Crystal; Space group; System; Method; Energy of the lowest unoccupied d state above the CBM (G0W0 from r2SCAN) [eV]
Cu2Ti3O8; C2/m; start: r²SCAN; spin-polarised G0W0 from r2SCAN; 0.00
AlB2FeO6; R-3; start: r²SCAN; spin-polarised G0W0 from r2SCAN; 0.00